Simulation summary

PBEsol ΔSCF on r2SCAN+rVV10 geometries run on bare GaN(10-10), surface Ga atom (bonded to 3 N, and to O of the adsorbate; level with the adsorbate-free surface's top heavy atom) beside the adsorbed product of the step MoO2Cl2 → MoO2Cl* + Cl*, coverage 1.01 per nm² (remark: its lab check passed, but had no case like this; its calibration, in a metal, may not carry over; the product may have lower forms) finished: Ga 2p3/2 binding energy (referenced to the vacuum level of the adsorbate-free surface, calibrated to one measured line) = 1121.64 eV
CCSD(T)//PBE0-D3(BJ) run on gas-phase reaction SiH2(NMe2)2 + NH3 → SiH(NH2)(NMe2)2 + H2 finished: ΔH_rxn at 298 K = -58.7 kJ mol⁻¹
rev-vdW-DF2 run on Ir(C2H5)(CO)3* dissociation into Ir(CO)3* and C2H5* on Ir(111) (remark: this method missed its lab check; a ligand is bound by another atom than usual; the barrier may be far too high, as the path may not begin at the reactant's lowest pose) finished: E_a from the adsorbed reactant = 1.43 eV
LAK on r2SCAN geometries run on amorphous indium-zinc oxide (5:1 In:Zn), In atom (bonded to 5 O; to 6 O without the defect; 2.83 Å from the defect) at an O vacancy (charge 0; the missing O was bonded to 4 In; nearest metals In at 1.8 Å, In at 2.0 Å, In at 2.8 Å, In at 2.8 Å and In at 3.7 Å) (remark: such values missed their lab check, which had only other elements; a learned potential made the glass; the structure isn't a minimum in HSE06; it may ionize in a larger cell; includes a lasting rearrangement of the glass) finished: ¹¹⁵In quadrupolar coupling constant C_Q = 390 MHz